Calculated properties

bare non-crystalline Al$_{2}$O$_{3}$, surface Al atom (bonded to 3 O, and to Cl of the adsorbate; 0.2 Å below the adsorbate-free surface's top heavy atom) beside intact adsorbed AlCl3, adsorption density 0.90 nm⁻² | PBEsol ΔSCF on r²SCAN+rVV10 geometries (remark: its lab check passed, but had no case like this; one small patch, and a learned potential made the glass; partly dissociated, with a bond stretched by over 18%; its calibration, in a metal, may not carry over; a bond of the surface opens) | Al 2p3/2 binding energy (referenced to the vacuum level of the adsorbate-free surface, calibrated to one measured line): 80.24 eV
bare Al(111), surface Al atom (bonded to 9 Al, and to Cl and Ta of the adsorbate; 0.2 Å above the adsorbate-free surface's top heavy atom) beside intact adsorbed TaCl5, coverage 0.91 per nm² | r²SCAN ΔSCF on r²SCAN+rVV10 geometries (remark: its lab check passed, but had no case like this) | E$_{B}$(Al 2p3/2) (E$_{F}$ = 0, calibrated to one experimental line): 72.72 eV | Al 2p3/2 BE shift from the substrate signal: 0.07 eV | initial-state component of the Al 2p3/2 binding energy shift with respect to the substrate line: 0.02 eV | final-state term of ΔE$_{B}$(Al 2p3/2) relative to the substrate peak: 0.05 eV
AlN (0001) face with adsorbed fluorine (F/top-layer Al atomic ratio = 0.75), surface Al atom (bonded to 3 N, and to Cl of the adsorbate; 1.7 Å below the adsorbate-free surface's top heavy atom; one of 2 alike) beside intact adsorbed AlCl3, adsorption density 1.00 nm⁻² | PBEsol ΔSCF on r²SCAN+rVV10 geometries (remark: its lab check passed, but had no case like this; the slab has an unscreened polarization field; partly dissociated, with a bond stretched by over 18%; the slab's own field lowers the top's lines by roughly 0.55 eV against the substrate's; its calibration, in a metal, may not carry over; at best metastable, as a reacted form is lower; a bond of the surface opens) | Al 2p3/2 binding energy (referenced to the vacuum level of the adsorbate-free surface, calibrated to one measured line): 80.02 eV
amorphous HfO$_{2}$ with a surface fluorine density of 6.7 nm⁻², Al atom (bonded to 3 C, and to O of the surface) of intact adsorbed AlEt3, adsorption density 0.84 nm⁻² | PBEsol ΔSCF on r²SCAN+rVV10 geometries (remark: its lab check passed, but had no case like this; one small patch, and a learned potential made the glass; the surface is metastable, as it has a lower form; its calibration, in a metal, may not carry over) | Al 2p3/2 binding energy (referenced to the vacuum level of the adsorbate-free surface, calibrated to one measured line): 78.00 eV
clean InAs(110) slab, Al atom (in C2H6Al; bonded to 2 C, and to 2 As of the surface) of the adsorbed product of the step AlMe3 → AlMe2* + Me*, adsorption density 0.64 nm⁻² | r²SCAN ΔSCF on r²SCAN+rVV10 geometries (remark: its lab check passed, but had no case like this; its calibration, in a metal, may not carry over; the product may have lower forms) | Al 2p3/2 binding energy (referenced to the vacuum level of the adsorbate-free surface, calibrated to one measured line): 77.87 eV
clean m-ZrO$_{2}$(-111), Al atom (bonded to O and 2 C, and to O of the surface) of intact adsorbed AlMe2(OiPr), adsorption density 0.75 nm⁻² | r²SCAN ΔSCF on r²SCAN+rVV10 geometries (remark: its lab check passed, but had no case like this; its calibration, in a metal, may not carry over) | Al 2p3/2 binding energy (referenced to the vacuum level of the adsorbate-free surface, calibrated to one measured line): 78.30 eV
clean NiAl(110) slab, surface Al atom (bonded to 6 Ni and 2 Al, and to N of the adsorbate; 0.2 Å above the adsorbate-free surface's top heavy atom) beside intact adsorbed EtNH2, adsorption density 1.08 nm⁻² | PBEsol ΔSCF on r²SCAN+rVV10 geometries (remark: its lab check passed, but had no case like this; its calibration, in a metal, may not carry over) | E$_{B}$(Al 2p3/2) (E$_{F}$ = 0, calibrated to one experimental line): 72.77 eV
α-cristobalite SiO$_{2}$(101) with 4.9 Q³ silanols/nm², Al atom (in CH6AlN2; bonded to N and C, and to 2 O of the surface) of the adsorbed product of the step O-AlMe2* + N2H4 → O-AlMe(NHNH2)* + CH4 (earlier: AlMe3 monomer binds at O-H and loses Me as CH4), adsorption density 0.61 nm⁻² | PBEsol ΔSCF on r²SCAN+rVV10 geometries (remark: its lab check passed, but had no case like this; its calibration, in a metal, may not carry over; the product may have lower forms) | Al 2p3/2 binding energy (referenced to the vacuum level of the adsorbate-free surface, calibrated to one measured line): 79.45 eV
bare GaN(10-10), Al atom (in C2H5Al; bonded to C, and to 2 N and Ga of the surface) of reacted AlEt3 (split into C2H5Al (on Ga and N) and 2 × C2H5 (on Ga)), coverage 1.01 per nm² | HSE06 ΔSCF on r²SCAN+rVV10 geometries (remark: its lab check passed, but had no case like this; its calibration, in a metal, may not carry over; other products may be lower) | Al 2p3/2 binding energy (referenced to the vacuum level of the adsorbate-free surface, calibrated to one measured line): 79.07 eV
hydroxyl-terminated hexagonal La$_{2}$O$_{3}$(0001) with a surface OH density of 10.0 nm⁻², Al atom (in C3H8AlO2; bonded to 2 O, and to 2 O of the surface) of the adsorbed product of the step O-AlMe(OiPr)* + H2O → O-Al(OH)(OiPr)* + CH4 (earlier: AlMe2(OiPr) monomer binds at O-H and loses Me as CH4), adsorption density 0.83 nm⁻² | r²SCAN ΔSCF on r²SCAN+rVV10 geometries (remark: its lab check passed, but had no case like this; one of several forms of this termination; the surface is metastable, as it has a lower form; its calibration, in a metal, may not carry over; the product may have lower forms; a little less sure, as it converged slowly) | Al 2p3/2 binding energy (referenced to the vacuum level of the adsorbate-free surface, calibrated to one measured line): 77.22 eV
OH/H-terminated Si(100)-(2×1) (one of each per dimer, all OH on the same side of the dimer row), Al atom (bonded to 3 N, and to O of the surface) of intact adsorbed Al(NMe2)3, adsorption density 0.85 nm⁻² | HSE06 ΔSCF on r²SCAN+rVV10 geometries (remark: its lab check passed, but had no case like this; the surface is metastable, as it has a lower form; its calibration, in a metal, may not carry over; at best metastable, as a reacted form is lower) | Al 2p3/2 binding energy (referenced to the vacuum level of the adsorbate-free surface, calibrated to one measured line): 77.41 eV
clean MgO(100) slab, Al atom (bonded to O and 2 C, and to O of the surface) of intact adsorbed AlMe2(OiPr), adsorption density 0.71 nm⁻² | r²SCAN ΔSCF on r²SCAN+rVV10 geometries (remark: its lab check passed, but had no case like this; its calibration, in a metal, may not carry over) | Al 2p3/2 binding energy (referenced to the vacuum level of the adsorbate-free surface, calibrated to one measured line): 77.28 eV
dimerized (100) surface of Si$_{0.5}$Ge$_{0.5}$ with (2×1) periodicity and one hydrogen atom adsorbed on each dimer atom, Al atom (in C4H10AlO; bonded to O and C, and to Si of the surface) of the adsorbed product of the step Si-H* + AlMe2(OiPr) → Si-AlMe(OiPr)* + CH4, adsorption density 0.82 nm⁻² | r²SCAN ΔSCF on r²SCAN+rVV10 geometries (remark: its lab check passed, but had no case like this; one random arrangement of the alloy; its calibration, in a metal, may not carry over; the product may have lower forms) | Al 2p3/2 binding energy (referenced to the vacuum level of the adsorbate-free surface, calibrated to one measured line): 78.09 eV
hydroxylated wurtzite ZnO(0001), with 5.6 bridging OH per nm², Al atom (in C4H10AlO; bonded to O and C, and to 2 O of the surface) of the adsorbed product of the step O-H* + AlMe2(OiPr) → O-AlMe(OiPr)* + CH4, coverage 0.92 per nm² | PBEsol ΔSCF on r²SCAN+rVV10 geometries (remark: its lab check passed, but had no case like this; the slab has an unscreened polarization field; the slab's own field lowers the top's lines by roughly 0.2 eV against the substrate's; its calibration, in a metal, may not carry over; the product may have lower forms) | Al 2p3/2 binding energy (referenced to the vacuum level of the adsorbate-free surface, calibrated to one measured line): 76.07 eV
TiN(111) slab capped by a complete layer of NH in place of the next N plane, Al atom (in C2H6Al; bonded to 2 C, and to 2 N of the surface) of the adsorbed product of the step N-H* + AlMe3 → N-AlMe2* + CH4, adsorption density 1.08 nm⁻² | r²SCAN ΔSCF on r²SCAN+rVV10 geometries (remark: its lab check passed, but had no case like this; an idealized termination; its calibration, in a metal, may not carry over; the product may have lower forms) | E$_{B}$(Al 2p3/2) (E$_{F}$ = 0, calibrated to one experimental line): 73.11 eV
adsorbate-free Cu (111) facet, Al atom (bonded to 3 O, and to Cu of the surface) of intact adsorbed Al(OMe)3, adsorption density 1.14 nm⁻² | r²SCAN ΔSCF on r²SCAN+rVV10 geometries (remark: its lab check passed, but had no case like this; its calibration, in a metal, may not carry over) | E$_{B}$(Al 2p3/2) (E$_{F}$ = 0, calibrated to one experimental line): 72.93 eV